Compound	Space group	Case	Functional	Remark	Result
indium gallium zinc oxide (InGaZnO$_{4}$)	#10	technetium atom occupying a gallium lattice site, Ga and Zn ordered in rows, charge +2, spin 1, about Cs symmetry, nucleus: Ga with 4 O at 1.85 to 1.90 Å, 3.26 Å from the atom with the most spin	DFT-HSE06	the isotropic part lacks core polarization	⁶⁹Ga isotropic hyperfine coupling 22.7 MHz; b(⁶⁹Ga) (axial hf term, A∥ = a + 2b) 1.49 MHz
polar Pca2₁ HfO2 containing Lu on 18.8% of cation sites together with compensating O-site vacancies on 4.69% of O sites	-	stress-free, one quasi-random Hf26Lu6O61 cell, uniform polarization reversal with the polar and spacer layers swapping roles	r2SCAN+rVV10	this method missed its lab check; the polar phase is strongly distorted; a more distorted form of the stress-free polar phase is lower; real films switch at far lower fields	ideal coercive field from the steepest point of the switching energy profile, forward 10.4 MV/cm; backward intrinsic coercive field (maximum-slope estimate from the switching path) 1.7 MV/cm
the gas-phase dissociation SbOBr → SbBr + O	-	-	PBE0-D3(BJ)//ωB97X-D3(BJ)	not checked against measurements	bond dissociation energy D_0 4.22 eV
porous organosilicate glass (SiCOH) with two methyl groups to three Si (modelled as Si27C18O45H54)	-	one triplet O2 molecule, at one cell's bottleneck, centred 2.96 Å from the nearest atom of the undisturbed glass, closest contact O to H 2.92 Å	PBE0-D3(BJ) on r2SCAN+rVV10 geometries	not checked against measurements; the glass is a bond-switching model; the search can miss sites where the gas takes an electron or reacts; a lower path may be missing; the top is approximate, as no saddle converged	E_a for permeation (highest transition state on the easiest route through the glass vs. the free gas) -0.10 eV; diffusion barrier (highest point on the lowest-barrier path through the glass, relative to the lowest-energy site) 0.06 eV
β-Si3N4 (0001) facet functionalized with NH2 at 6.0/nm² and NH at 6.0/nm²	-	I atom (bonded to Hf; accepting 2 H bonds from N; one of 4 alike) of intact adsorbed HfI4, coverage 0.67 per nm²	r2SCAN+rVV10	-	iodine–hafnium bond length 2.76 Å; shortest H···acceptor distance among hydrogen bonds accepted from N 2.81 Å; height above the topmost non-hydrogen atom of the adsorbate-free surface 2.5 Å
the reaction CH2NCH* → CHNCH* + H* on Si-terminated tetragonal MoSi2(112)	-	-	optB88-vdW//rev-vdW-DF2	not checked against measurements; the surface itself rearranges	reaction energy with each species adsorbed separately 0.39 eV
freestanding (011)-oriented Hf0.5Zr0.5O2 thin film 8 cation layers thick, cut from the ferroelectric orthorhombic Pca2_1 phase	-	polar axis c, Hf and Zr in alternate planes, with 1 × (O replaced by 2 F) on each face per 37 Å² cell, faces named by its polarization as cut	PBEsol on r2SCAN+rVV10 geometries	not checked against measurements; the film left that phase as it relaxed, and what it became depends on the search; rough, as the bare film leaves this phase	formation energy of the F-substituted slab from the clean slab and HF with loss of H2O, per O replaced by 2 F (negative if favourable) -1.971 eV
gaseous Ir(O)H	-	name: hydridooxoiridium	ωB97M-V//ωB97X-D3(BJ)	-	Ir 5d contribution to the orbital occupied by the extra electron at the optimized anion geometry 39 %; Ir 6s contribution to the orbital occupied by the extra electron at the optimized anion geometry 37 %; O 2p contribution to the orbital occupied by the extra electron at the optimized anion geometry 18 %; rms radius of the added electron's orbital at the anion equilibrium geometry 1.6 Å